{"formula": "HT-TiPtGe", "sg": "Pnma", "xc": "r2SCAN", "bulk modulus [GPa]": 187}
{"formula": "Ba2SrAs2", "sg": "P-3m1", "xc": "PBEsol", "bulk modulus [GPa]": 34}
{"formula": "Pb3MgS3Se", "sg": "R3m", "xc": "PBEsol", "bulk modulus [GPa]": 62}
{"formula": "Ba5SrSSe3Te2", "sg": "Cm", "xc": "PBEsol", "bulk modulus [GPa]": 38}
{"formula": "CsInCl2", "sg": "R-3m", "xc": "PBEsol", "bulk modulus [GPa]": 19}
{"formula": "K4SnGeSe2Te2", "sg": "Pm", "xc": "PET-OMat-S+D3(BJ) (machine-learned potential)", "bulk modulus [GPa]": 16}
{"formula": "InAlB2Sb3P", "sg": "Pmm2", "xc": "PBEsol", "bulk modulus [GPa]": 70}
{"formula": "RhAl3", "sg": "Pm-3m", "xc": "PET-OMat-S (machine-learned potential)", "bulk modulus [GPa]": 139}
{"formula": "Ta3Mo5", "sg": "P4/mmm", "xc": "PET-MAD-S 1.6 (machine-learned potential)", "bulk modulus [GPa]": 186}
{"formula": "Sc2PO", "sg": "R-3m", "xc": "MACE-MPA-0 (machine-learned potential)", "bulk modulus [GPa]": 100}
{"formula": "WRu2Pd", "sg": "P4/mmm", "xc": "PBEsol", "bulk modulus [GPa]": 316}
{"formula": "Au5Cu4", "sg": "I4/mmm", "xc": "PBEsol", "bulk modulus [GPa]": 171}
{"formula": "W2TiMoS8", "sg": "P3m1", "xc": "rVV10", "bulk modulus [GPa]": 56}
{"formula": "MgCdZn2O4", "sg": "Pmm2", "xc": "PET-OMAD-S+D3(BJ) (machine-learned potential)", "bulk modulus [GPa]": 130}
{"formula": "ZrNbMo", "sg": "P3m1", "xc": "PBEsol", "bulk modulus [GPa]": 163}
{"formula": "Sr3NF3", "sg": "Pm-3m", "xc": "PET-MAD-S 1.6 (machine-learned potential)", "bulk modulus [GPa]": 66}
{"formula": "Ti5Ta", "sg": "P-62m", "xc": "PET-OMAD-S (machine-learned potential)", "remark": "doubtful: the cell is unstable against strain in DFT", "bulk modulus [GPa]": 123}
{"formula": "La2Pd2SiAs", "sg": "P-6m2", "xc": "PET-OMAD-S (machine-learned potential)", "bulk modulus [GPa]": 92}
{"formula": "Ag2N2C2SO", "sg": "Pm", "xc": "MACE-MPA-0+D3(BJ) (machine-learned potential)", "remark": "doubtful: it relaxed to a cell whose proportions differ from the given one's by over 8%", "bulk modulus [GPa]": 15}
{"formula": "Sn2TeS2", "sg": "C2/m", "xc": "rVV10", "bulk modulus [GPa]": 38}
{"formula": "Li2CdSnSe2Te2", "sg": "C2", "xc": "SevenNet-0 (machine-learned potential)", "bulk modulus [GPa]": 24}
{"formula": "Ca2Al3", "sg": "Immm", "xc": "MACE-MPA-0 (machine-learned potential)", "bulk modulus [GPa]": 46}
{"formula": "BaRh3Ga2", "sg": "P6/mmm", "xc": "SevenNet-0 (machine-learned potential)", "bulk modulus [GPa]": 104}
{"formula": "AlLa2Y", "sg": "P4mm", "xc": "PBEsol", "bulk modulus [GPa]": 37}